Computed values

non-crystalline HfO2 with 6.7 F atoms per square nanometre, ligand transfer F* + SiCl(CH3)3 → Cl* + SiF(CH3)3, which hands Cl to a top Hf atom (originally bonded to 5 F and 1 O), 1.19 nm² cell / r2SCAN+rVV10 (remark: one patch of a glass that a learned potential made; the surface is metastable, as it has a lower form) / interatomic Cl-Hf distance in the activated complex (bond made by the reaction): 2.56 Å / interatomic Si-F distance in the activated complex (bond made by the reaction): 1.93 Å / silicon-chlorine distance in the transition-state geometry, for the bond that breaks: 2.53 Å / fluorine-hafnium distance in the transition-state geometry, for the bond that breaks: 2.06 Å / lower bound on ν‡, the imaginary frequency at the saddle point: 120 1/cm